| Formula | Symmetry | Case | measured | Functional | Remark | Result |
|---|---|---|---|---|---|---|
| cubic Zn$_{4}$TeS$_{3}$ | #215 | - | - | a calculation of effective masses (r2SCAN on HSE06's structure, without spin-orbit coupling) | - | density-of-states mass of the electrons 0.20 mₑ; density-of-states mass of the holes 2.04 mₑ; mean hole mass 0.73 mₑ; electrons' least distance to the next band, among the states near their edge 1.68 eV; electron mass in the lightest direction 0.20 mₑ; electron mass in the heaviest direction 0.20 mₑ |
| monoclinic Zn$_{3}$Ta$_{2}$O$_{8}$ | #15 | - | - | r2SCAN | - | mean linear thermal expansion at 300 K in the full quasi-harmonic approximation by r2SCAN 6.9 10⁻⁶/K; share of the positive part of the expansion at 300 K that modes with a negative Grüneisen parameter cancel, by r2SCAN 0.00 %; thermoelastic relaxation strength at 300 K by r2SCAN 6.17 parts per thousand |
| hexagonal Nb$_{2}$Co$_{3}$Ga(10$\bar{1}$1) | #194 | - | - | r2SCAN | - | surface energy 2.62 J/m² |
| Sr4Cu2O7 | Cmmm | - | - | r2SCAN+rVV10 | - | formation energy -2.12 eV per atom |
| hexagonal Hf$_{2}$NbMn$_{3}$ | #194 | - | - | r2SCAN | - | shear modulus 66 GPa; Young's modulus 163 GPa |
| tetragonal AgHg$_{2}$GaTe$_{4}$ | #121 | - | - | G₀W₀@r2SCAN | - | electrons' onset of fast impact ionisation by G0W0 5.45 eV; theoretical band gap by G0W0, as the ionisation rates use it 0.50 eV; holes' onset of fast impact ionisation by G0W0 4.2 eV; lifetime of electrons 15 eV above the conduction bottom by G0W0 0.57 fs |
| rhombohedral Tb$_{2}$H$_{4}$Se | #166 | - | - | PBEsol, with HSE06's band energies | not converged | electron mobility along c 190 cm²/(V s) |
| monoclinic CrAsSe$_{3}$ | #12 | - | - | Boltzmann equation in r2SCAN+rVV10 | without scattering by spins | ratio of the best direction's lattice thermal conductivity to the worst's at 300 K by the Boltzmann equation in r2SCAN 6.32; lattice thermal conductivity in r2SCAN with dispersion forces at 300 K in the worst direction 0.89 W/(m K); mean lattice thermal conductivity at 300 K by the Boltzmann equation in r2SCAN 3.98 W/(m K) |
| tetragonal Ta$_{3}$Nb$_{2}$ | #139 | - | - | r2SCAN | - | volume 18.0 Å³ per atom |
| chalcopyrite BeGeAs$_{2}$ | - | - | - | at 0 K, r2SCAN | - | largest clamped Pockels coefficient r 1.61 pm/V; clamped n³r over the permittivity along the field in the best direction 4.91 pm/V; largest clamped n³r 60.2 pm/V |
| triclinic CaNbO$_{4}$(221) | #2 | - | - | r2SCAN | - | surface energy 0.75 J/m² |
| Ag2Al2SeS3 | C2 | - | - | HSE06 | - | theoretical band gap 2.90 eV |
| rhombohedral Nb$_{2}$Cr$_{2}$C$_{3}$ | #166 | spin-restricted | - | r2SCAN | - | bulk modulus 268 GPa |
| Hf2MoO6 | P-1 | - | - | r2SCAN+U | without scattering by spins | lattice thermal conductivity along a at 300 K by the Boltzmann equation in r2SCAN+U 25.12 W/(m K); lattice thermal conductivity along b at 300 K by the Boltzmann equation in r2SCAN+U 15.60 W/(m K); lattice thermal conductivity along c at 300 K by the Boltzmann equation in r2SCAN+U 18.23 W/(m K); lattice thermal conductivity in its best direction at 300 K by the Boltzmann equation in r2SCAN+U 25.14 W/(m K); mean lattice thermal conductivity with one isotope of each element at 300 K by the Boltzmann equation in r2SCAN+U 19.62 W/(m K) |
| BaCr2O4 | Pmmn | - | - | Boltzmann equation in r2SCAN+U | without scattering by spins | ratio of the best direction's lattice thermal conductivity to the worst's at 300 K by the Boltzmann equation in r2SCAN+U 2.56; lattice thermal conductivity in its worst direction at 300 K by the Boltzmann equation in r2SCAN+U 7.79 W/(m K); mean lattice thermal conductivity in r2SCAN+U at 300 K 15.4 W/(m K) |
| tetragonal Pt$_{5}$HgP(112) | #123 | - | - | r2SCAN | - | work function 5.25 eV |
| cubic Si(CN$_{2}$)$_{2}$ (silicon dicarbodiimide) | #224 | - | - | HSE06 | - | theoretical least direct gap 5.57 eV; density 1.23 g/cm³; energy above competing phases 235 meV/atom |
| LiSiS2 | P2/m | - | - | HSE06 | - | volume 18.9 Å³ per atom |
| Ag2GaAlTe4 | I-4 | - | - | r2SCAN | - | density 5.56 g/cm³; energy above competing phases 1 meV/atom; cohesive energy 3.04 eV/atom |
| tetragonal SrBi$_{2}$Ta$_{2}$O$_{9}$ (strontium bismuth tantalum oxide) | #139 | - | SrBi2Ta2O9 (orthorhombic layered perovskite, Cmc21): density = 8.785 g/cm³ (theoretical density from lattice constants) | r2SCAN+rVV10 | - | density 9.04 g/cm³; energy above competing phases 16 meV/atom; cohesive energy 6.17 eV/atom |
| tetragonal CaCu$_{2}$O$_{2}$(100) | #141 | - | - | r2SCAN | - | surface energy 0.76 J/m² |
| orthorhombic SmMnSi$_{2}$(131) | #63 | - | - | r2SCAN | - | work function 4.16 eV |
| Zn2AlO2N | Cmc21 | - | - | r2SCAN | - | density 5.00 g/cm³; energy above competing phases 10 meV/atom; cohesive energy 4.53 eV/atom |
| ZnAs2 | P21/c | - | - | r2SCAN | - | shear modulus 35 GPa; Young's modulus 87 GPa |
| Ta8InC4 | C2/m | - | - | r2SCAN | - | plasma energy in r2SCAN 3.08 eV; resistivity at 300 K of a square wire 8 nm wide in r2SCAN 52.5 μΩ cm; phonon-limited resistivity at 77 K by Ziman's formula in r2SCAN 9.51 μΩ cm; Drude lifetime of the electrons at 300 K in r2SCAN 8.4 fs; rise of the phonon-limited resistivity with temperature at 300 K 0.384 % per K; ratio of the highest to the lowest resistivity by direction in r2SCAN 2.34 |
| YSb3S6 | P21/m | - | - | HSE06 with spin-orbit coupling | - | excess of the least direct gap over the band gap by HSE06 with spin-orbit coupling 0.02 eV; narrowing of HSE06's band gap by spin-orbit coupling 0.03 eV |
| gamma-Ba$_{4}$Ta$_{2}$O$_{9}$ | #176 | - | - | HSE06 | - | theoretical least direct gap 5.62 eV |
| L10 PdZn | P4/mmm | - | - | r2SCAN | - | resistivity at 300 K of a square wire 8 nm wide in r2SCAN 12.1 μΩ cm |
| Ba4HfO6 | R-3c | - | - | r2SCAN | - | lattice thermal conductivity along a at 300 K by the Boltzmann equation in r2SCAN 1.99 W/(m K); lattice thermal conductivity along b at 300 K by the Boltzmann equation in r2SCAN 1.99 W/(m K); lattice thermal conductivity along c at 300 K by the Boltzmann equation in r2SCAN 2.99 W/(m K); free path beyond which half of the heat is carried at 300 K by the Boltzmann equation in r2SCAN 16.3 nm; mean lattice thermal conductivity with one isotope of each element at 300 K by the Boltzmann equation in r2SCAN 2.33 W/(m K); share of the heat-carrying phonons' scattering that is by four-phonon collisions at 300 K by the Boltzmann equation in r2SCAN 7.8 % |
| Mg3HfPt4 | Pmma | - | - | r2SCAN | - | density 13.19 g/cm³; energy above competing phases -8 meV/atom; cohesive energy 5.27 eV/atom; states at Fermi level 0.25 per eV per atom |
| cubic InNb$_{3}$N$_{4}$ | #221 | - | - | r2SCAN | - | chroma C* 30; lightness L* 90; redness a* -3; yellowness b* 29; least plasma energy over polarisations 5.46 eV; ratio of the second-greatest to the greatest of the three principal plasma energies 1 |
| BaGd2O4 | Pnma | - | - | r2SCAN, at 300 K with vibrations | - | volume at 300 K with vibrations by r2SCAN 16.34 Å³ per atom |